Simulation summary

tetragonal MgOs₂O₆ in P4₂/mnm by r2SCAN -> distance to the next valence band of its spin 0.00 eV
La2AgO2 in I4/mmm by r2SCAN -> elastic constant (C11) 120 GPa, elastic constant (C12) 44.0 GPa, elastic constant (C13) 34.9 GPa, elastic constant (C33) 90.6 GPa, elastic constant (C44) 8.2 GPa, elastic constant (C66) 52.4 GPa
V6MnRh in Amm2 by r2SCAN -> electrons per atom (filled shells, V 3d) 4.0, band centre from the Fermi level (filled shells, V 3d) -1.67 eV, electrons per atom (filled shells, Mn 3d) 5.9, band centre from the Fermi level (filled shells, Mn 3d) -1.95 eV, electrons per atom (filled shells, Rh 4d) 8.2, band centre from the Fermi level (filled shells, Rh 4d) -3.99 eV
triclinic C₅H₁₂CuIN₂S in P1̄ by r2SCAN+rVV10 -> electron effective mass 2.70 m_e
Na8Sb2Po in Immm by HSE06 -> theoretical least direct gap 0.83 eV, theoretical band gap with spin-orbit coupling 0.66 eV, theoretical least direct gap with spin-orbit coupling 0.66 eV
Mg3Au2Al7 in R-3m by r2SCAN -> mean Bader basin volume (Mg) 7.2 Å³, mean Bader basin volume (Au) 32.1 Å³, mean Bader basin volume (Al) 19.0 Å³
monoclinic RbRaVS₄ in P2₁/m by r2SCAN + spin-orbit coupling -> valence spin splitting 0.00 meV, valence spin splitting coefficient α 0.00 eV Å, conduction spin splitting 0.00 meV, conduction spin splitting coefficient α 0.00 eV Å
monoclinic C₁₃H₁₂N₄O₃S in P2₁/m by r2SCAN + spin-orbit coupling -> valence spin splitting 0.00 meV, valence spin splitting coefficient α 0.00 eV Å, conduction spin splitting 0.00 meV, conduction spin splitting coefficient α 0.00 eV Å